Compound & Symmetry & Theory & Remark & Formation energy [eV per atom] \\
\hline
AgBa₂O₃ & Immm & DFT-r2SCAN & - & -2.05 \\
CdAlAsO & Pca21 & DFT-r2SCAN & - & -1.10 \\
InZn₂Zr & P4/mmm & DFT-HSE06 & - & -0.35 \\
Cd₂SSe₂Sn & P3m1 & DFT-r2SCAN & - & -0.59 \\
Cl₆Rb₂S & Fm-3m & DFT-PBEsol & - & -1.12 \\
Mg₃N₃Ta & Cmcm & MACE-MPA-0 (machine-learned potential) & - & -0.83 \\
Ag₂BaSn & R-3m & SevenNet-0 (machine-learned potential) & - & -0.37 \\
BGa₂P₃ & I-4m2 & DFT-PBEsol & - & -0.22 \\
Pb₆S₂Se₅Zn & R3m & DFT-HSE06 & - & -0.47 \\
Ca₃Ga₆LiRu₂ & R3m & PET-OMat-S (machine-learned potential) & - & -0.38 \\
InGa2BSb4 & R3m & r2SCAN-L & doubtful: it includes the strain energy of another functional's geometry & 0.07 \\
Al₆NiPt₄Rh & I4/mmm & PET-OMat-S (machine-learned potential) & - & -0.90 \\